With r2SCAN+rVV10, we obtain for a loss peak (mostly the O-H stretch of weakly hydrogen-bonded OH bonded to Si; the higher in wavenumber of 2 such) in the infrared difference spectrum (after less before, reacting groups only, field normal to the surface, 20 cm-1 line width) of the step O-H* + O-HfBr3* → (O)2HfBr2* + HBr (earlier: HfBr4 binds at O-H and loses Br as HBr) on amorphous SiO2 surface model (OH coverage = 4.1 nm⁻²) (1.5 nm² cell) (remark: not checked against measurements; one small patch, and a learned potential made the glass; the product may have lower forms) an infrared (IR) absorption intensity lost per simulation cell, as for one line of the same height of 110 km/mol.
With PBEsol, we obtain for the band of the less bonded S-H stretch of hydrogen-bonded SH2 bonded to Zn (the higher in wavenumber of 2 such; one mode per cell) at the reacting site after the step S-H* + SiMe3(NMe2) → S-SiMe3* + HNMe2 on ZB ZnS(110) at a coverage of 1 H2S per top-layer Zn (2/3 as H2S*, 1/3 as SH* + H*) (1.2 nm² cell) (remark: the product may have lower forms) a bond length averaged over the stretching bonds of 1.376 angstrom.
With PW6B95-D3(BJ)//ωB97X-D3(BJ), we obtain for the gas-phase reaction of WOF4 with CH3CH(CH3)OH giving WO(CH3CH(CH3)O)F3 and HF (remark: the same calculation in ωB97M-V missed its lab check on activation energies) an enthalpy of the singlet transition state relative to the separated reactants at 298 K of -6.9 kJ/mol.
Calculations on a Ce dopant on a Ta site (Ce_Ta) in ferroelectric lithium tantalate with G0W0 from r2SCAN + r2SCAN relaxation energies (remark: less sure for a partly filled d or f shell; the host's gap is unsure; a doubtful quasiparticle; not converged with the cell's size; not checked against measurements) yield an E(+1/-1) - E_VBM of 1.04 eV.
Calculations on the reaction Rh(CH2CHCH2)(CH2CHCH)* → Rh(CH2CHCH2)* + CH2CHCH* on Al/Rh-terminated RhAl(110) precovered with 3.0 I per nm² (1.01 nm² cell) with harmonic transition-state theory on rev-vdW-DF2 (remark: this method missed its lab check on clean surfaces' barriers; the barrier may be too high, as the path starts above the reactants' lowest state; the saddle has no imaginary mode on a rigid slab; the barrier may be too low, as DFT didn't follow the whole path) yield a log10 of the forward rate constant in s⁻¹ at 200 °C of -2.5, a log10 of the forward rate constant in s⁻¹ at 300 °C of 0.2, a log10 of the forward rate constant in s⁻¹ at 400 °C of 2.1 and a log10 of the reverse rate constant in s⁻¹ at 300 °C, per site at unit coverages of 1.5.
With r2SCAN+rVV10 on rev-vdW-DF2 geometries, we obtain for an ordered monolayer of the alkyne C10H18 (Ge-H* + R-C≡CH → Ge-CH=CHR*, R = octyl) on Ge(111), with one H on each top Ge atom (remark: not checked against measurements; a small difference, which magnifies errors) a ΔE per added molecule (3.61 → 4.81 molecules/nm², ΔE < 0 favorable) of -2.9 eV.
With HSE06, we obtain for an Y dopant on an Al site paired with a Zn dopant on an Al site (Y_Al–Zn_Al) in AlN (aluminum nitride) (charge +1, spin 1, about C1 symmetry, nucleus: Zn with 4 N at 1.93 to 2.19 Å, part of the defect, 1.96 Å from the atom with the most spin) (remark: the isotropic part lacks core polarization) a ⁶⁷Zn principal hyperfine coupling constant (smallest in magnitude) of -43.3 MHz, a ⁶⁷Zn HFC tensor eigenvalue of intermediate magnitude of -50.1 MHz and a principal component of A(⁶⁷Zn) with the largest absolute value of -51.6 MHz.
With transition-state theory with Eckart tunneling on ωB97M-V//ωB97X-D3(BJ), we obtain for the gas-phase ligand exchange Mo((CH3)3CN)2(N(CH3)2)2 + SiH2Cl2 → Mo((CH3)3CN)2(N(CH3)2)Cl + SiH2ClN(CH3)2 (remark: not checked against measurements; overstated, as the saddle lies below the reactants) a log10 k_HPL at 100 °C (k in cm³/molecule/s) of -17.8, a log10 k_HPL at 200 °C (k in cm³/molecule/s) of -17.8, a log10 k_HPL at 300 °C (k in cm³/molecule/s) of -17.7 and a log10 k_HPL at 400 °C (k in cm³/molecule/s) of -17.6.
Calculations on a short-circuited Mo(110)/wurtzite Al0.67Sc0.33N(0001)/Mo(110) capacitor (8 cation planes thick, ordered alloy with zigzag chains of the rarer cation, bcc Mo strained to fit the film, single domain, with Si in place of all the outermost cations at its top interface, polarized away from the top interface) with PBEsol with a finer k-mesh on r2SCAN+rVV10 geometries (remark: the same calculation in HSE06 missed its lab check; an interface reacted) yield a Φn (P pointing away from the interface) of 0.55 eV, an n-type SBH (polarization into the interface) of 1.08 eV, a hole injection barrier at the electrode from which the polarization points away of 2.14 eV and a φBp at the interface where P points from the film into the electrode of 1.61 eV.
Calculations on an Al dopant on a Si site paired with a N vacancy (Al_Si–V_N) in beta-silicon nitride (P63/m) (on the N site with 3 Si neighbours at a mean 1.73 Å, net spin 1 μB at charge +1 and 0 μB at charge 0) with r2SCAN + one-dimensional multiphonon theory with HSE06 coupling (remark: one charge is never the lowest (negative U); one charge would lose its carrier to a band; from an extrapolated curve; such values missed their lab check badly, and real capture can be far faster) yield a hole capture cross-section σp at 300 K via direct multiphonon emission, defect charge q = 0 before capture of 5.3e-22 cm².
With PBEsol on r2SCAN geometries, we obtain for vacancy-mediated migration of Li in Re (rhenium) (P63/mmc) (on Re's site, paired with a vacancy of Re) (remark: the same calculation in r2SCAN missed its lab check on differences between solutes) an activation energy of diffusion with equilibrium vacancies of 5.05 eV and an Ea for diffusion at constant cv of 1.56 eV.
With HSE06 ΔSCF, we obtain for an N atom (bonded to 4 Si at 1.78 to 1.95 Å; 3.5 Å from the defect's centre; 3.5 Å into the amorphous Si3N4 from the interface at the metal face (0001) of Al0.25Ga0.75N) at an N vacancy (charge +3; 5.3 Å into the amorphous Si3N4 from the interface at the N face (000-1) of Al0.25Ga0.75N) in a stack of Si3N4 on the polar planes of Al0.25Ga0.75N (remark: atoms' shifts narrowly missed their lab check; one small model of the interface; includes a wider rearrangement of the stack; atoms move off their sites) a N 1s chemical shift relative to the same atom in the absence of the defect of 2.58 eV.
With HSE06, we obtain for a Ti dopant on a Hf site paired with a H interstitial (Ti_Hf–H_i) in ferroelectric orthorhombic hafnium oxide (charge -3, spin 1, about C1 symmetry, nucleus: O with 2 Hf at 1.99 to 2.06 Å and 1 Ti at 2.21 Å, 2.21 Å from the atom with the most spin) (remark: the electron may be partly the host's own) a ¹⁷O principal hyperfine coupling constant (smallest in magnitude) of 0.28 MHz, a ¹⁷O HFC principal value Aii (second largest in magnitude) of 1.76 MHz, a ¹⁷O principal hyperfine coupling constant (largest in magnitude) of 2.66 MHz and a core-polarisation term of the isotropic ¹⁷O HFCC of 0.27 MHz.
With HSE06, we obtain for a vanadium dopant on an In site in bixbyite indium oxide (charge +1, spin 1/2, on the In site with 6 O at a mean 2.19 Å, about C2 symmetry, nucleus: In with 6 O at 2.11 to 2.38 Å, 3.39 Å from the atom with the most spin, mean of 2 alike) (remark: the isotropic part lacks core polarization) a ¹¹⁵In HFC tensor principal value closest to zero of 22.9 MHz, an indium-115 hyperfine tensor eigenvalue with the second-largest absolute value of 23.1 MHz and a principal ¹¹⁵In hyperfine coupling constant of largest magnitude of 24.6 MHz.
Calculations on the wet chemical oxidation of the Al-As bond in AlAs (cluster model AlCl2(H2O)-AsH2) by aqueous Br2 (3 further explicit waters, etchant at 1 mol/L, multistep oxidation) with B3LYP-D4/C-PCM (remark: this method missed its lab check; rough, as its top isn't a saddle; the metal has fewer neighbors than in many solids, so may react far more easily than its film; the metal may hold too few waters; ωB97M-V's barriers on metals are below measured ones) yield a Gibbs free energy increase at 25 °C between the two points that define the ωB97M-V barrier of 1.0 kJ/mol.
Calculations on GaN (wurtzite), Mg content 4.17% and Sn content 4.17% of cation sites (stress-free, one quasi-random Ga44Mg2Sn2N48 cell, lowest unconstrained path found for polarization reversal in 48 formula units) with LDA (remark: not checked against measurements) yield a ferroelectric switching barrier of 114.1 meV per formula unit.
With BEEF-vdW + harmonic transition-state theory on rescaled rev-vdW-DF2 geometries and vibrations, we obtain for near-surface diffusion of atomic N into the Mo(111) slab (the most weakly bound atom of an adsorbed layer of 5.8 N atoms/nm² (3 per cell), with the others left on the surface, from its most stable site on the surface to that up to 2.15 Å deep) (remark: not checked against measurements) a log₁₀ rate constant (s⁻¹) at 200 °C of -15.7, a log₁₀ rate constant (s⁻¹) at 300 °C of -10.8 and a log₁₀ rate constant (s⁻¹) at 400 °C of -7.3.
With LAK on r2SCAN geometries, we obtain for an O atom (bonded to 2 In, 1 Ga and 1 Zn; to 2 In and 1 Ga without the defect; 3.13 Å from the defect) at an O vacancy holding two H (charge 0; as two H on metals; the missing O was bonded to 1 In, 1 Ga and 2 Zn; nearest metals Ga at 1.6 Å, Zn at 1.9 Å, In at 2.5 Å, Zn at 2.7 Å and Zn at 3.4 Å) in a-InGaZnO (In:Ga:Zn = 4:2:3) (remark: such values missed their lab check; a learned potential made the glass) a C_Q(¹⁷O) of 2.53 MHz.
Calculations on a freestanding [111]-oriented nanowire, 0.45 nm in diameter, of intermetallic OsAl (Pm-3m) (6 atoms per repeat, as Al3Os3) with r2SCAN (remark: this method missed its lab check on elements' work functions) yield a WF of 4.48 eV.
Calculations on a Mn dopant on a Ga site paired with a N interstitial (Mn_Ga–N_i) in GaN (gallium nitride) (charge +1, spin 2, about Cs symmetry, nucleus: Ga with 4 N at 1.94 to 1.97 Å, 3.16 Å from the atom with the most spin, mean of 2 alike) with HSE06 (remark: a state with opposed spins is lower; not HSE06's ground state; the isotropic part lacks core polarization) yield a smallest-magnitude principal value of the ⁶⁹Ga hyperfine tensor of 11.3 MHz, a ⁶⁹Ga A-tensor eigenvalue of intermediate magnitude of 11.7 MHz and a principal value of A(⁶⁹Ga) with the greatest magnitude of 13.5 MHz.
Calculations on S substituting for Si at the coincidence interface of C54 TiSi2(001) with N-terminated wurtzite AlN(000-1) (one solute atom per 0.79 nm², matched at 4:9 surface cells, rotated by 0.1°, AlN strained by 2.5% and 1.9%, with a the shortest axis and c the longest) with r2SCAN (remark: not checked against measurements; an idealized interface, with no sites tried inside the AlN; may depend strongly on the coverage; the conductor would break within itself first; the fracture surfaces are metastable) yield a surface segregation energy of a substitutional solute from bulk TiSi2 onto the TiSi2 fracture surface (< 0 when bound) of -2.36 eV.
With B3LYP-D4/C-PCM, we obtain for the second transition state in the aqueous oxidation of the Ge-Ge bond of Ge(OGeH3)(GeH3)2-GeH3 (a cluster model of germanium under its native oxide) by peracetic acid (3 further explicit waters, etchant at 1 mol/L, multistep oxidation; at this point: Ge-O forms, Ge-Ge breaks, O-O breaks and H transfer) a germanium–germanium separation along the bond to the leaving group of 2.587 angstrom and an abs(ν_imag) of 507 cm^-1.
With RPBE on rescaled r2SCAN geometries, we obtain for a freestanding [001]-oriented nanowire, 1.56 nm in diameter, of ZrSi2 (zirconium disilicide) (Cmcm) (42 atoms per repeat, as Zr14Si28, 300 K, current along the wire) (remark: not checked against measurements; partly reconstructed from the ideal cut) a ballistic conductance Gb of 8.50 G₀, an area-normalized ballistic conductance of 0.339 ×10¹⁵ S/m², a ratio of ballistic conductance per cross-sectional area to that of the bulk of 0.889 and a CRTA conductivity divided by the bulk value at identical τ of 0.347.
With DD-r2SCAN, we obtain for an Al dopant on a Zn site paired with an O interstitial (Al_Zn–O_i) in InGaZnO4 (IGZO) (P2/m) (with its cations ordered, net spin 1 μB at charge 0 and 0 μB at charge -1) (remark: one charge is never the lowest (negative U); such barriers missed their lab check, and real ones can be far lower) a classical activation energy for electron capture at charge 0, from the CC diagram of 0.01 eV, a non-radiative electron-capture barrier by Marcus theory, starting from charge state 0 of 0.00 eV, a classical barrier for hole capture at charge state -1 (configuration-coordinate diagram) of 0.40 eV and a Marcus-theory energy barrier to hole capture, initial charge -1 of 0.08 eV.
Calculations on the aqueous cleavage of the Si-Si bond of SiH2(OH)-SiH3 (a cluster model of silicon) by water (helped by H3PO4) (3 further explicit waters, etchant at 1 mol/L, direct path with no adduct) with ωB97M-V/SMD//B3LYP-D4 (remark: this method missed its lab check) yield an electronic energy ΔE of the prereaction complex referenced to the free reactants of -38.8 kJ/mol, an electronic energy of the transition state relative to the separated reactants (Si-O forms, Si-Si breaks and 3 H transfers) of 56.3 kJ/mol and an electronic energy change from the isolated reactants to the product complex of -132.9 kJ/mol.
With HSE06 ΔSCF on r2SCAN+rVV10 geometries, we obtain for an N atom (bonded to 2 C and Zr) of intact adsorbed ZrCp(NMe2)3 on am-Al2O3 with a surface OH concentration of 7.2 per nm² (coverage 0.45 per nm²) (remark: not checked against measurements; one small patch, and a learned potential made the glass; the surface is metastable, as it has a lower form; at best metastable, as a reacted form is lower; a bond of the surface opens) a ΔEB(N 1s) referenced to the mean of 3 N atoms bonded to 2 C and Zr in gas-phase CpZr(NMe2)3 of 0.66 eV.
Calculations on Si nitride Si-N bond cleavage by HF2⁻ (SiF3-NHSiH3 cluster, aqueous phase) (4 further explicit waters, etchant at 1 mol/L, associative path) with ωB97M-V/C-PCM//B3LYP-D4 (remark: this method missed its lab check) yield a Gibbs free energy of the reactant complex relative to the separated reactants at 25 °C of 27.1 kJ/mol, a G(first intermediate, adduct) − G(separated reactants) at 25 °C of -19.7 kJ/mol, a free energy of intermediate 2 (an adduct) with respect to the isolated reactants at 25 °C of -2.3 kJ/mol, a Gibbs free energy of the third intermediate (adduct) relative to the separated reactants at 25 °C of -53.4 kJ/mol, a ΔG‡ of TS4 measured from the separated reactants at 25 °C (Si–N scission and H transfer) of -31.4 kJ/mol and a ΔG of the product complex vs. separated reactants (25 °C) of -69.9 kJ/mol.
With r2SCAN ΔSCF on HSE06 geometries, we obtain for a Si atom (bonded to 3 O at 1.62 to 1.65 Å and 1 Ga at 2.48 Å; 1.7 Å from the defect's centre; 1.7 Å into the amorphous SiO2 from the interface at the Ga face (0001) of GaN) at an O vacancy (charge 0; 0.7 Å into the amorphous SiO2 from the interface at the Ga face (0001) of GaN) in a stack of SiO2 on the polar planes of GaN (remark: atoms' shifts narrowly missed their lab check; one small model of the interface; the frozen core made Si's shifts 12% too large in test molecules) a Si 2p chemical shift relative to the same atom in the absence of the defect of -0.87 eV.
With r2SCAN on HSE06 geometries, we obtain for a Si dopant on a Hf site paired with an O vacancy (Si_Hf–V_O) in HfZrO4 (HZO) (Pc) (polar orthorhombic phase, Hf and Zr in alternate (001) planes, charge +1, spin 1/2, on the O site with 2 Hf and 2 Zr at a mean 2.19 Å, about C1 symmetry, nucleus: Si with 5 O at 1.72 to 1.87 Å, part of the defect, 3.79 Å from the atom with the most spin) (remark: this charge is never the stable one) a spin-up minus spin-down electron count in the atom's Voronoi cell of 0.001 electrons.
With r2SCAN on HSE06 geometries, we obtain for a F dopant on an O site paired with a F dopant on an O site (F_O–F_O) in quartz-type germanium dioxide (charge -1, spin 1/2, about C1 symmetry) (remark: this charge is never the stable one) a total spin population on the F atoms of 0.05 electrons, a total spin population on the Ge atoms of 0.61 electrons and a total spin population on the O atoms of 0.33 electrons.
With a mean-field microkinetic model on r2SCAN+rVV10//rev-vdW-DF2 (worse than guessing on published processes), we obtain for thermal ALD of Ir on Ir(100) using Ir(hfac)(CO)2 followed by N2H4 (doses: 10 Pa for 2 s then 100 Pa for 10 s, with 5 s purges, hfac: hexafluoroacetylacetonate) (remark: this model missed its lab check; the model has no sink for the precursor's carbon, so any that stays limits growth; no sign that the precursor is stable) an upper bound of the ALD temperature window, 50–400 °C scan of 400 °C.
With r2SCAN, we obtain for an O atom (bonded to 3 In and 2 Zn; to 2 In and 2 Zn without the defect; 3.44 Å from the defect) at interstitial H (charge -1; as a hydroxyl; nearest metals Zn at 2.5 Å, Zn at 2.6 Å, In at 2.7 Å, In at 2.8 Å and In at 2.9 Å) in amorphous oxide of In and Zn in the atomic ratio 2:1 (remark: not checked against measurements; a learned potential made the glass; metals trap two of the electrons, and in HSE06 such forms are almost never as stable as charge +1; includes a lasting rearrangement of the glass; without the cell's charged background, about 0.2 eV higher per unit of positive charge; with the core hole its sign may differ) an initial-state O 1s core-level shift (CLS) from the mean O binding energy in the defect-free film of 0.19 eV and a ΔEB(O 1s, initial state) with respect to the same site in the defect-free cell of 0.29 eV.